Computed values

a-SiO2 (4.1 OH/nm²), C atom (in a molecule with no bond to the surface; bonded to O and Co; one of 2 alike) of intact adsorbed CoCp(CO)2, 0.69 nm⁻² coverage
functional: HSE06 ΔSCF on r²SCAN+rVV10 geometries
remark: its lab check passed, but had no case like this; one small patch, and a learned potential made the glass; the surface is metastable, as it has a lower form
C 1s binding energy (referenced to the vacuum level of the adsorbate-free surface, calibrated to one measured line): 292.96 eV

pristine RuAl (110) facet, C atom (bonded to 3 H and Si; one of 3 alike) of intact adsorbed SiMe3(NMe2), 1.00 nm⁻² coverage
functional: RPBE ΔSCF on r²SCAN+rVV10 geometries
remark: its lab check passed, but had no case like this; the hole is probably overscreened in this small cell; a charge-transfer final state, so the main line may lie higher
Fermi-referenced C 1s XPS binding energy calibrated to a single measured peak: 285.09 eV

Mo(110)-(2×1)-O (θ = 1/2, 3-fold hollow sites), C atom (bonded to H, N and 2 C; one of 2 alike) of intact adsorbed SiH3(NiPr2), 0.89 nm⁻² coverage
functional: r²SCAN ΔSCF on r²SCAN+rVV10 geometries
remark: its lab check passed, but had no case like this; at best metastable, as a reacted form is lower; the hole is probably overscreened in this small cell
Fermi-referenced C 1s XPS binding energy calibrated to a single measured peak: 286.03 eV

NH2/H-terminated Si(100)-(2×1) (one of each per dimer, all NH2 on the same side of the dimer row), C atom (bonded to 3 H and In; one of 3 alike) of intact adsorbed InMe3, 0.85 nm⁻² coverage
functional: r²SCAN ΔSCF on r²SCAN+rVV10 geometries
remark: its lab check passed, but had no case like this
C 1s binding energy (referenced to the vacuum level of the adsorbate-free surface, calibrated to one measured line): 287.33 eV

clean (111) surface of iridium, C atom (in C8H13Pt; bonded to H and 2 C, and to Ir of the surface; one of 2 alike) of the adsorbed product of the step Pt(MeCp)Me3 → Pt(MeCp)Me2* + Me*, 0.98 nm⁻² coverage
functional: PBEsol ΔSCF on r²SCAN+rVV10 geometries
remark: its lab check passed, but had no case like this; the product may have lower forms
Fermi-referenced C 1s XPS binding energy calibrated to a single measured peak: 283.81 eV

clean (0001) surface of ruthenium, C atom (in C8H8O2Ru; bonded to O and Ru, and to 3 Ru of the surface; one of 2 alike) of reacted tricarbonyl(1,3-cyclohexadiene)ruthenium (split into C8H8O2Ru (on Ru) and CO (on Ru)), 0.99 nm⁻² coverage
functional: r²SCAN ΔSCF on r²SCAN+rVV10 geometries
remark: its lab check passed, but had no case like this; other products may be lower
Fermi-referenced C 1s XPS binding energy calibrated to a single measured peak: 285.24 eV

hydroxylated monoclinic HfO2(-111) surface (2.3 terminal OH/nm², 2.3 bridging OH/nm²), C atom (in C9H24HfN3; bonded to 2 H, N and C; one of 3 alike) of the adsorbed product of the step O-H* + Hf(NEtMe)4 → O-Hf(NEtMe)3* + HNEtMe, 0.76 nm⁻² coverage
functional: r²SCAN ΔSCF on r²SCAN+rVV10 geometries
remark: its lab check passed, but had no case like this; the product may have lower forms
C 1s binding energy (referenced to the vacuum level of the adsorbate-free surface, calibrated to one measured line): 290.36 eV

a-Al2O3 (7.2 OH/nm²), C atom (bonded to 3 H and C) of intact adsorbed SiMe3(OEt), 0.90 nm⁻² coverage
functional: HSE06 ΔSCF on r²SCAN+rVV10 geometries
remark: its lab check passed, but had no case like this; one small patch, and a learned potential made the glass; the surface is metastable, as it has a lower form
C 1s binding energy (referenced to the vacuum level of the adsorbate-free surface, calibrated to one measured line): 290.54 eV

(2×1)-reconstructed Si0.5Ge0.5(100) with each dimer atom capped by a single H, C atom (in CO; bonded to O, and to Si and Ge of the surface) of reacted CO (inserted into a surface Ge-Si bond), 0.82 nm⁻² coverage
functional: PBEsol ΔSCF on r²SCAN+rVV10 geometries
remark: one random arrangement of the alloy; other products may be lower; less sure, as electrons probably drifted into a level that the hole pulls down
C 1s binding energy (referenced to the vacuum level of the adsorbate-free surface, calibrated to one measured line): 290.28 eV

bare a-InGaZnO4, C atom (bonded to 3 H and Si; one of 3 alike) of intact adsorbed SiMe3(NMe2), 0.86 nm⁻² coverage
functional: PBEsol ΔSCF on r²SCAN+rVV10 geometries
remark: its lab check passed, but had no case like this; one small patch, and a learned potential made the glass
C 1s binding energy (referenced to the vacuum level of the adsorbate-free surface, calibrated to one measured line): 289.98 eV

a-Al2O3 on a-InGaZn4O7, added C atom (bonded to 1 H at 1.09 Å and 4 Zn at 1.92 to 2.05 Å; 2.0 Å into the amorphous InGaZn4O7 from the interface) at C on O's site with added H (charge -1; 1.6 Å into the amorphous InGaZn4O7 from the interface) in a stack
functional: HSE06 ΔSCF
remark: atoms' shifts narrowly missed their lab check; one small model of the interface; a lower structure may be missing
C 1s binding energy relative to the valence band maximum of amorphous InGaZn4O7, calibrated to one measured peak: 279.34 eV

clean (111) surface of copper, C atom (bonded to 3 H and C; one of 2 alike) of intact adsorbed iPrOH, 1.14 nm⁻² coverage
functional: PBEsol ΔSCF on r²SCAN+rVV10 geometries
remark: the hole is probably overscreened in this small cell
Fermi-referenced C 1s XPS binding energy calibrated to a single measured peak: 284.78 eV